PET-MAD-S 1.6 (machine-learned potential) predicts that GeBi2S2Te2 in I-4m2 has a formation enthalpy of -0.09 eV per atom. DFT (PBEsol) gives MgO in #166 a formation enthalpy of -2.73 eV per atom. As measured, MgO (Fm-3m) has a formation enthalpy of -601.7 kJ/mol (298.15 K, coarse-grained). PBE+U predicts that Li4TiV3O10 in #115 has a formation enthalpy of -2.64 eV per atom. WC gives PtPd2NiSi4 in #6 (remark: doubtful: it includes the strain energy of another functional's geometry) a formation enthalpy of -0.62 eV per atom. DFT (PBE) predicts that Sr2ZrTiO6 in #87 has a formation enthalpy of -3.21 eV per atom. DFT (PBE) predicts that Ga4NP2Sb in P-4m2 has a formation enthalpy of -0.13 eV per atom. MACE-MPA-0 (machine-learned potential) gives Ru7Rh2Pt5 in #156 a formation enthalpy of 0.01 eV per atom. BLYP predicts that BaAl2HfO6 in #123 (remark: doubtful: it includes the strain energy of another functional's geometry) has a formation enthalpy of -3.12 eV per atom. PET-OMat-S (machine-learned potential) predicts that Mo2SSeTe2 in #187 (P-6m2 order with 14% unlike pairs) (remark: doubtful: it includes the strain energy of another functional's geometry) has a formation enthalpy of -0.48 eV per atom. DFT-LDA predicts that TaZrTe4 in #10 (remark: doubtful: it includes the strain energy of another functional's geometry) has a formation enthalpy of -0.59 eV per atom. DFT (PBEsol) gives SnMg3Hf4O12 in #204 a formation enthalpy of -3.08 eV per atom. DFT-LDA gives BiAlO3 in #160 a formation enthalpy of -2.51 eV per atom. DFT (PBE) gives FePt2Ni in P4/mmm a formation enthalpy of -0.21 eV per atom. r²SCAN+SOC gives Th2Si in #140 a formation enthalpy of -0.57 eV per atom. PW91 gives Hg2Cd2SeSTe2 in Pmm2 a formation enthalpy of -0.39 eV per atom. DFT (PBEsol) gives TiZrCu in #107 a formation enthalpy of -0.12 eV per atom.